DFT results

WMnFeAl [F-43m] (under biaxial strain of +1% in the (001) plane) was studied in GGA-PBEsol, where its volume equals 12.3 Å³ per atom.
Within HSE, CdY2Ag [P4/mmm] (under biaxial strain of -2.4% in the (001) plane) is found to have a lowest optical phonon at the zone centre (negative if imaginary) of 80.11 cm⁻¹.
Within optB88-vdW, greenockite (CdS) ([0001] axis strained uniaxially by +2%) is found to have an energy relative to the unstrained cell of 1.822 meV/atom and a uniaxial stress, positive in tension of 1.268 GPa.
Within r²SCAN, InBi [F-43m] is found to have a density of states within about 0.4 eV of the Fermi level of 0.091 states/eV per atom and a highest zone-centre vibration of the computed cell of 144.1 cm⁻¹.
Within MACE-MPA-0 (machine-learned potential), La6MnZnN2 [I4/mmm] ((110)-plane biaxial strain: +2.4%, cell clamped out of plane) (remark: without LO-TO splitting) is found to have a highest zone-center phonon frequency of 251 cm⁻¹.
Within GGA-PBEsol, Cd3S2Se [P63mc] (remark: without LO-TO splitting) is found to have a highest zone-center phonon frequency of 290 cm⁻¹.
Within r²SCAN, SnGe2Si5 [Pmm2] (under biaxial strain of -3.6% in the (100) plane) is found to have a lattice constant a of 4.068 Å, a lattice constant b of 3.839 Å, a lattice constant c of 10.89 Å, a density of 3.947 g/cm³, a mean distance to the nearest neighbour of 2.373 Å and a shortest distance from Ge to its first shell of neighbours of 2.359 Å.
PbSiO4 [P2221] was studied in HSE12, where its calculated smallest direct gap equals 3.541 eV.